Calculated properties

TaSiC2 (space group P3m1, trigonal), +3% biaxial strain in the (0001) plane by PBE+SOC => average DOS within approximately ±0.4 eV of the Fermi level 0.279 states/eV per atom
Ta5Hf3C8 (space group R-3m, rhombohedral) by MACE-MPA-0 (machine-learned potential) => enthalpy of formation -0.84 eV per atom
Y2AlN3 (space group R3, rhombohedral) by PET-OMat-S (machine-learned potential) => cell volume per atom 15.4 Å^3/atom
Cu2Al2SbPCl2 (space group C2), +1.6% biaxial strain in the (100) plane, other dimensions held by HSE06 => calculated band gap 2.14 eV
AlInPSb (space group Pmm2, orthorhombic) by PBE => lowest zone-center optical phonon frequency (negative if imaginary) 66.34 cm-1
HfWN2 (space group P-6m2) by LAK (remark: doubtful: it includes the strain energy of another functional's geometry) => enthalpy of formation -0.78 eV per atom
Au2GeO2 (space group C2/c, monoclinic), on the lattice of Ag2GeO2 by PBEsol => calculated band gap 0.85 eV
alpha-NaFeO2-type NaInO2 (space group R-3m), on the lattice of CuInO2 by PBEsol => average nearest-neighbour interatomic distance 1.982 angstrom, average distance from the Na site to its 2 nearest neighbors 1.930 angstrom
Cd2SeTe (space group P3m1, trigonal) by MACE-MPA-0 (machine-learned potential) => relative energy vs. the P-4m2 polymorph -1.68 meV per atom
CdZnSi2O6 (space group C2/c, monoclinic) by SevenNet-0 (machine-learned potential) => incompressibility 80 GPa
CuBiNF (space group P3m1, trigonal) by optB88-vdW => cell volume per atom 17.7 Å^3/atom
SnS, isolated sheet by HSE06 => calculated Eg^dir 1.844 eV